First-principles data

- quartz (SiO2) in P3221, O-Zr pair (O_i–Zr_Si), q = +2, S = 1, approximate C1 symmetry: r²SCAN on HSE06 geometries (remark: such values missed their lab check; not corrected for spin contamination) spin-spin dipolar zero-field splitting parameter D 56823 MHz, unsigned ZFS E value (electron spin dipolar term only) 245 MHz
- C in Fd-3m, substitutional Cl atom (Cl_C), defect charge 0, electron spin 3/2, point symmetry close to C_2v: DD-PBE0 on HSE06 geometries (remark: such values missed their lab check; the ground state is unsure; not corrected for spin contamination) spin-spin dipolar zero-field splitting parameter D 1414 MHz, unsigned ZFS E value (electron spin dipolar term only) 277 MHz
- AlN, N antisite on the Al site (N_Al), net charge -2, S = 1 spin state, roughly Cs-symmetric: DD-PBE0 on HSE06 geometries (remark: such values missed their lab check; not corrected for spin contamination; values under 150 MHz may be the supercell's) spin-spin dipolar zero-field splitting parameter D 36042 MHz, unsigned ZFS E value (electron spin dipolar term only) 43 MHz
- 4H-SiC, Si-site Mg (Mg_Si), 4H, Si k site, charge state +1, S = 3/2, approx. C_3v symmetry: PBEsol on HSE06 geometries (remark: such values missed their lab check; not corrected for spin contamination; values under 150 MHz may be the supercell's) spin-spin dipolar zero-field splitting parameter D 141 MHz, unsigned ZFS E value (electron spin dipolar term only) 0.00 MHz
- InP, In-site vacancy (V_In), charge -1, spin 1, about C2v symmetry: HSE06 (remark: such values missed their lab check; a lower, rearranged state exists; the ground state is unsure; not corrected for spin contamination; values under 150 MHz may be the supercell's) spin-spin dipolar zero-field splitting parameter D -1010 MHz, unsigned ZFS E value (electron spin dipolar term only) 120 MHz